Calculated properties

DFT-r2SCAN run on V13Rh3 in Pm-3m finished: formation enthalpy = -0.27 eV atom⁻¹
DFT-r2SCAN run on Mg2ZnP2 in Ibca finished: formation enthalpy = -0.62 eV atom⁻¹
DFT-r2SCAN run on Ti2Nb3B6 in Cmmm finished: formation enthalpy = -0.93 eV atom⁻¹
r2SCANh run on Y4NiMn3O12 in P-1 finished: formation enthalpy = -2.97 eV atom⁻¹
DFT-r2SCAN run on Sc2Al in P6_3/mmc finished: formation enthalpy = -0.38 eV atom⁻¹
DFT-r2SCAN run on Sc2Ti2O7 in Fd-3m finished: formation enthalpy = -3.48 eV atom⁻¹
DFT-r2SCAN run on Li3SrCuN2 in I4_1md finished: formation enthalpy = -0.49 eV atom⁻¹
DFT-r2SCAN run on Mn7GeN2 in P4/mmm finished: formation enthalpy = -0.34 eV atom⁻¹
DFT-r2SCAN run on CaNi2As2 in I4/mmm finished: formation enthalpy = -0.73 eV atom⁻¹
r2SCAN+rVV10 run on CaGa2Te2S2 in R-3m finished: formation enthalpy = -1.09 eV atom⁻¹
DFT-r2SCAN run on BaZr2F10 in C2/c finished: formation enthalpy = -4.11 eV atom⁻¹
HSE06+D3 run on AlSbSe3 in Cmc2_1 finished: formation enthalpy = -0.58 eV atom⁻¹
DFT-r2SCAN run on SrMnN2 in Pbca finished: formation enthalpy = -0.71 eV atom⁻¹
r2SCAN+U+rVV10 run on Pr2CuFeO6 in P21/c finished: formation enthalpy = -2.53 eV atom⁻¹
DFT-r2SCAN run on MoP2 in Cmc2_1 finished: formation enthalpy = -0.56 eV atom⁻¹
DFT-HSE06 run on FeO in C2/c finished: formation enthalpy = -1.53 eV atom⁻¹ [measured: FeO (wustite, Fm-3m): formation enthalpy -272 kJ/mol (298 K)]